{"compound": "methylated amorphous SiO2 (a model of SiOCH), with 2.8 Si-CH3 and 1.4 OH per nm²", "system": "butylamine adsorbed, 1.45 nm² cell, gas at 10 Pa", "method": "transition-state theory on rev-vdW-DF2//r2SCAN+rVV10", "remark": "not checked against measurements; one patch of a glass that a learned potential made; the slab may have a lower form", "log10 of the equilibrium fractional coverage by the intact molecule, ignoring reactions (250 °C)": -4.5}
{"compound": "OH/NH-covered β-Si₃N₄(0001), with 6.0 OH nm⁻² and 6.0 NH nm⁻²", "system": "butanal adsorbed, at a gas pressure of 10 Pa, in a 1.50 nm² simulation cell", "method": "transition-state theory on optB88-vdW//r2SCAN+rVV10", "remark": "not checked against measurements; the slab has a lower form", "log10 of the equilibrium fractional coverage by the intact molecule, ignoring reactions (250 °C)": -5.3}